TM gives C substituting for N (next to 6 Hf) in Hf2ZrTiN4 (space group P3m1) (1 in 16) (remark: doubtful: it includes the strain energy of another functional's geometry) a ΔE_sub of 1.93 eV.
r2SCAN+D4 predicts that the Zn3SSe2(1 0 0) surface (space group I-4m2) (t_film = 3.9 Å) has a conduction band minimum below the vacuum level of 3.12 eV.
WC gives the (100) surface of Li4CuNCl2 (space group Immm) (9.0 Å film) a vacuum work function of 3.24 eV.
DFT-PBEsol predicts that Rb2KOCl (space group Cmcm) has a mh* (harmonic average over directions) of 3.652 m_0, a shear modulus (VRH average) of 9.01 GPa, an isotropic Young's modulus in the Voigt–Reuss–Hill (VRH) scheme of 23.33 GPa, a ν_VRH of 0.295, a longitudinal acoustic velocity (polycrystalline average) of 3.181 km s⁻¹ and a shear sound speed (polycrystalline) of 1.716 km s⁻¹.
vdW-DF3-opt1 predicts that the point defect Cr_Mo (next to 2 Mo, 4 Nb and 2 Ti) in TiNb2Mo5 (space group I4/mmm) (Cr doping level: 20%) has a density of states N(E) averaged over approximately EF ± 0.4 eV of 0.908 states/eV per atom.
hybrid DFT (HSE06) gives an ultrathin sheet of Ta2Te2Se a calculated gap between the highest occupied and lowest unoccupied levels of 0.000 eV.
DFT (r2SCAN) predicts that In3GaAl2Sb6 (space group Pmm2) has a cell length a of 4.487 Å, a lattice constant b of 13.48 Å and a c of 6.362 Å.
MS0 gives the Sr4Sn2Bi5(1 0 0) surface (space group P2/m) (t_film = 16.0 Å) (remark: doubtful: it includes the strain energy of another functional's geometry) a surface energy of 0.60 J/m^2.
hybrid DFT (HSE06) predicts that the point defect Au_Pt (site 2 of 3) in Y2Pt4NiGa3 (space group C222) (sublattice concentration 1/12) has a density of states N(E) averaged over approximately EF ± 0.4 eV of 0.383 states/eV per atom.
DFT (r2SCAN) predicts that the Rb2PdPtO4(0 1 0) surface (space group Amm2) (t_film = 9.7 Å) has a density of states N(E) averaged over approximately EF ± 0.2 eV of 0.735 states/eV per atom.
DFT-PBEsol predicts that CsK2CdF5 (space group Immm) has a conduction-band effective mass of 0.53 m_0.
DFT (r2SCAN) gives Ba3Sr3Sn2Te8 (space group Pm) a mixing energy relative to Ba3SnTe4 and Sr3SnTe4 in the Pmm2 structure of 15.87 meV atom⁻¹.
hybrid DFT (HSE06) gives the Ti5V7(10-10) surface (space group P-3m1) (t_film = 12.9 Å) (remark: doubtful: it includes the strain energy of another functional's geometry) a surface energy of 1.75 J/m^2.
LAK predicts that the PbHfO3(0 1 0) surface (space group P21/m) (t_film = 10.3 Å) has a conduction band minimum below the vacuum level of 2.16 eV.
DFT (r2SCAN) gives Sr2AgZn4Ga3 (space group P-4m2) a cell length a of 4.439 Å and a c of 10.43 Å.
hybrid DFT (HSE06) gives the Ti4Mo(1 0 1) surface (space group I4/m) (t_film = 8.7 Å) a calculated Eg of 0.00 eV.
hybrid DFT (HSE06) gives the point defect O_i^{×} in Y2ZrN3 (space group I4/mmm) (30-atom host supercell, chemical potentials taken from the elemental phases) (remark: doubtful: it includes the strain energy of another functional's geometry) a formation energy of -1.49 eV.
DFT-PBEsol predicts that a (110) thin film of V2Mo (approx. thickness 11 Å, Nb instead of the outermost V) has a mean nearest-neighbour distance of 2.601 Å, an out-of-plane distance between the outermost atoms of 8.811 Å and a nearest-neighbour separation between a substitutional atom and the host film of 2.603 Å.
DFT-PBEsol gives the point defect S_O (4-fold site) in Ca2ZnO3 (space group Cmc21) (sublattice concentration 1/24) a calculated largest energy gap near the Fermi level of 2.112 eV and a calculated gap between the highest occupied and lowest unoccupied levels of 2.112 eV.
DFT-PBEsol predicts that the LiEuO2(1 0 0) surface (space group Pnma) (t_film = 5.6 Å) has a surface energy of 1.14 J/m^2.
DFT-PBEsol predicts that a (100) film of ScRhPtIn (about 11 Å thick) has a vacuum work function of 4.04 eV.
hybrid DFT (HSE06) predicts that the point defect V_Zn^{×} (next to 3 S and 1 Se) in Zn5S2SeTe2 (space group R3m) (simulation box of 40 atoms) has a calculated largest energy gap near the Fermi level of 2.039 eV and a calculated gap between the highest occupied and lowest unoccupied levels of 0.000 eV.
DFT (LDA) gives the point defect S_N (3-fold site) in a sheet of W2N3 (sublattice concentration 1/21) a density of states N(E) averaged over approximately EF ± 0.4 eV of 0.348 states/eV per atom.
AM05 predicts that the PbSbO2I(0 1 0) surface (space group P21/m) (t_film = 10.6 Å) has a conduction band minimum below the vacuum level of 3.12 eV.